{"compound": "sapphire (Al₂O₃)", "system": "fluorine–carbon complex (F_O–C_Al), charge +3, C1 symmetry, local vibrational mode: the highest of 3", "method": "RPBE at r2SCAN's lattice", "remark": "its lab check passed, but had no case like this", "harmonic frequency [1/cm]": 1378}
{"compound": "a 4-atom Sb cluster on bare rutile TiO2(110)", "system": "lowest heaped or upright form", "method": "r2SCAN+rVV10", "remark": "depends on the slab's thickness", "minimum intra-cluster Sb-Sb bond length [Å]": 2.80, "shortest distance to a surface Ti atom [Å]": 3.36, "cluster charge by Bader (QTAIM) partitioning [e]": 0.18, "cluster net spin magnetic moment from Hirshfeld analysis [μ_B]": 0.0, "E_adh (vs. isolated cluster at its as-adsorbed geometry, positive if bound) [eV]": 0.85}